Calculated properties

Crystal  Symmetry  Theory  Volume per atom [Å^3/atom]
CsCl2 (cesium chloride)  C2/m  PBEsol+D3(BJ)  34.2
SrRu2GeAs  I4mm  hybrid DFT (HSE06)  19.0